crystal & system & method & remark & result \\
\hline
methylated amorphous SiO2 with 2.8 Si-CH3/nm² and 1.4 OH/nm² (model of SiOCH) & reaction O-H* + PH2(tBu) → O-PH(tBu)* + H2 (PH2(tBu) = (tert-butyl)phosphine), in-plane cell area 1.45 nm² & optB88-vdW//r2SCAN+rVV10 & r2SCAN+rVV10 missed its lab check on barriers; one patch of a glass that a learned potential made; the slab may have a lower form & barrier height measured from the adsorbed state 2.76 eV; E_TS relative to the separated reactants 1.94 eV \\
Si(100)-(2×1), with one H on each dimer atom & etch step (*Si)2(*SiH)SiH + H2O(g) → (*Si)2(*SiH)Si(OH) + H2(g) (H2O replacing H), 1.18 nm² cell & r2SCAN+rVV10 & this method missed its lab check on barriers & barrier height measured from the adsorbed state 1.61 eV; transition state energy with respect to the separated reactants 1.36 eV; activation energy of the reverse reaction, measured from the adsorbed products 2.01 eV; overall activation energy with desorption included, taken as the largest climb from any state to a later one 1.61 eV \\
β-Si3N4(0001) with 6.0 NH2 and 6.0 NH per nm² & reaction N-H* + N-SiH3* → (N)2SiH2* + H2 (later ligand exchange; following N-H* + SiH3(NiPr2) → N-SiH3* + HNiPr2; the grafted Si is bonded to one NH of the surface), 1.50 nm² cell & RPBE//r2SCAN+rVV10 & r2SCAN+rVV10 missed its lab check on barriers & activation energy 2.46 eV; reverse reaction barrier relative to the adsorbed product state 2.20 eV \\
clean (001) surface of germanium with 2×1 periodicity & reaction C2H2(g) → C2H2* (addition to dangling bonds; one C atom bonds to each site) at neighbouring atoms of two dimers in one row (bare Ge and bare Ge), in-plane supercell area 2.56 nm² & RPBE//r2SCAN+rVV10 & r2SCAN+rVV10 missed its lab check on barriers & ΔE‡ (from the adsorbed state) 0.79 eV; E_TS relative to separated reactants 0.81 eV; reverse reaction barrier 0.36 eV \\
Si0.5Ge0.5(100)-(2×1), with one Cl on each dimer atom & etch step (*Ge)(*GeCl)(*Si)SiCl + Cl2(g) → (*Ge)(*Si)SiCl2 + *GeCl2 (Cl2 breaking the Si-Ge dimer bond), 1.22 nm² slab cell & HSE06-D3(BJ)//r2SCAN+rVV10 & r2SCAN+rVV10 missed its lab check on barriers; a lower path may exist; one random arrangement of the alloy & barrier height measured from the adsorbed state 1.55 eV; transition state energy with respect to the separated reactants 1.34 eV; E_a,rev 2.98 eV; overall energy barrier (largest energy rise from any state to any later state) 1.55 eV \\